Calculated properties

According to r2SCAN, ErLiO2 (P2_1/c) has a highest polar longitudinal frequency of 707 cm-1.

According to PBEsol+U, kotoite-type B2Mn3O6 has a highest polar longitudinal frequency of 1359 cm-1.

At the r2SCAN+U and HSE06 level, Ba2MoNdO6 (P-1) shows a highest polar longitudinal frequency of 733 cm-1.

According to r2SCAN+U and HSE06, MgVF6 (P-1) has a highest polar longitudinal frequency of 751 cm-1.

According to r2SCAN, F6GaLa (Fm-3m) (remark: has imaginary modes) has a highest polar longitudinal frequency of 599 cm-1.

According to r2SCAN, Na2La2Ti3O10 (I4/mmm) has a highest polar longitudinal frequency of 922 cm-1.

At the r2SCAN and HSE06 level, La2NaO6Ru (P2_1/c) shows a highest polar longitudinal frequency of 682 cm-1.

At the r2SCAN and r2SCAN+rVV10 level, BiSbSe3 (Pnma) shows a highest polar longitudinal frequency of 207 cm-1.

At the r2SCAN and HSE06 level, CaCuO3Sr (C2/m) shows a highest polar longitudinal frequency of 675 cm-1.

At the r2SCAN level, cubic double perovskite AlNbO6Sr2 shows a highest polar longitudinal frequency of 782 cm-1.

At the r2SCAN level, CNa3O7PSr (P2_1) shows a highest polar longitudinal frequency of 1536 cm-1.

According to r2SCAN and HSE06, FeNd4OS6 (P6_3mc) has a highest polar longitudinal frequency of 451 cm-1.

Experimentally, CdSe (P63mc) has a zone-centre LO phonon of 217 cm⁻¹ (wurtzite). At the r2SCAN and r2SCAN+rVV10 level, wurtzite CdSe shows a highest polar longitudinal frequency of 207 cm-1.

According to r2SCAN, LiNbO3-type MgTiO3 (R3c) has a highest polar longitudinal frequency of 834 cm-1.

According to PBEsol+U, F6NiPt (R-3) has a highest polar longitudinal frequency of 634 cm-1.

According to r2SCAN, Ga5La3O14Si (P3) has a highest polar longitudinal frequency of 983 cm-1.